DFT results

clean amorphous HfO2, Cl atom (bonded to Hf of the surface) of reacted HfCl4 (split into Cl3Hf (on Hf and O) and Cl (on Hf)), areal coverage of 0.84 per square nanometer
functional: r2SCAN ΔSCF on r2SCAN+rVV10 geometries
remark: its lab check passed, but had no case like this; one small patch, and a learned potential made the glass; other products may be lower
core-level Cl 2p3/2 binding energy (from the vacuum level of the adsorbate-free surface, calibrated to one measured line): 203.12 eV

clean amorphous Al2O3, Cl atom (bonded to Si, and to Al of the surface) of intact adsorbed SiH2Cl2, areal coverage of 0.90 per square nanometer
functional: r2SCAN ΔSCF on r2SCAN+rVV10 geometries
remark: its lab check passed, but had no case like this; one small patch, and a learned potential made the glass; at best metastable, as a reacted form is lower
core-level Cl 2p3/2 binding energy (from the vacuum level of the adsorbate-free surface, calibrated to one measured line): 206.82 eV